DFT results

When ZnRhYSi (Pmmm, No. 47) is calculated with DFT (r2SCAN), the net moment is 0.00 μB/atom.

When a (101̄1) slab of GaLi₂Ge (P3̄m1, No. 164) is calculated with DFT (PBEsol), the work function is 3.06 eV.

We ran DFT (r2SCAN) on CaZn2O3 (Amm2) and found that its volume is 12.5 Å³/atom.

When a (210) slab of quaternary Heusler CoFeMnGe is calculated with DFT (r2SCAN), the work function is 4.20 eV.

We ran DFT (r2SCAN) on ScNi₂S₄ (C2/m, No. 12) and found that its net moment is 0.00 μB/atom.

When SiO (C2, No. 5) is calculated with DFT (r2SCAN), the volume is 15.0 Å³/atom.

We ran the learned potential PET-MAD, at its own relaxed structure and not DFT's on Ba2CaRuSb3 (Cm) and found that its volume in a learned potential, at its own relaxed structure is 32.92 Å³ per atom, its formation energy in a learned potential, at its own relaxed structures is -0.808 eV per atom and its energy above rivals in a learned potential, at its own relaxed structures is 229 meV per atom.

When Ni₂GeTe₅ (P6₃/mmc, No. 194) is calculated with r2SCAN+rVV10, the energy of formation is -0.11 eV/atom.

When Fe₂PbTeO₆ (Cmc2₁, No. 36) is calculated with r2SCAN+U, the largest altermagnetic splitting is 0.07 eV, the mean altermagnetic splitting is 0.014 eV and the lead of the best altermagnetic order over the best other is 4.4 meV per magnetic atom.

We ran hybrid DFT (HSE06) on Sc₂SrO₄ (Cmcm, No. 63) and found that its calculated band gap is 4.47 eV.

When orthorhombic PtSi (Pnma, No. 62) is calculated with DFT (r2SCAN), the centre of the filled Pt d states is -5.14 eV.

When Be₆P₃N (P1, No. 1) is calculated with hybrid DFT (HSE06), the calculated least direct gap is 1.59 eV.